DFT results

Cs4KCuO2Se (space group P4/mmm) by GGA-PBEsol → formation energy -1.07 eV per atom
K2RbSe4Ta (space group I-42m, No. 121) by GGA-PBEsol → formation energy -1.03 eV per atom
As4Ca3Cu2Mg2 (space group P-3m1, No. 164) by r²SCAN → lattice constant a 4.235 Å, lattice constant c 15.07 Å, density 4.227 g/cm³, mean distance to the nearest neighbour 2.668 Å
BaIn3Mg (space group I-4m2, No. 119) by MACE-MPA-0 (machine-learned potential) → volume 30.2 Å³ per atom
CaGaSiSr (space group Amm2, No. 38) by SCAN (remark: doubtful) → mean Fermi velocity 4.077 10⁵ m/s
SnHfO3 (space group R3m), -4.5% biaxial strain in the (0001) plane, other dimensions held by WC → calculated band gap 2.57 eV
HfS4Sn (space group P-3m1, No. 164) by HSE06+D3(BJ) → calculated smallest direct gap 2.568 eV
AuBa2Sr (space group Amm2, No. 38) by HSE06 → density of states within about 0.2 eV of the Fermi level 0.716 states/eV per atom, mean Fermi velocity 3.471 10⁵ m/s